DFT results

β-Si3N4 (0001) facet functionalized with NH2 at 6.0/nm² and NH at 6.0/nm², C atom (in C4H13N2Si; bonded to 3 H and C; one of 2 alike) of the adsorbed product of the step N-SiH2(NEt2)* + NH2 → N-SiH(NH2)(NEt2)* + H (earlier: SiH2(NEt2)2 binds at N-H and loses NEt2 as HNEt2), coverage 0.67 × 10¹⁴ cm⁻²; HSE06 ΔSCF on r2SCAN+rVV10 geometries (remark: its lab check passed, but had no case like this; the product may have lower forms); C 1s binding energy (referenced to the vacuum level of the adsorbate-free surface, calibrated to one measured line) 289.25 eV
a-HfO2 (6.7 F/nm²), C atom (bonded to 2 H, C and S) of intact adsorbed EtSH, coverage 0.84 × 10¹⁴ cm⁻²; r2SCAN ΔSCF on r2SCAN+rVV10 geometries (remark: its lab check passed, but had no case like this; one small patch, and a learned potential made the glass; the surface is metastable, as it has a lower form); C 1s binding energy (referenced to the vacuum level of the adsorbate-free surface, calibrated to one measured line) 291.48 eV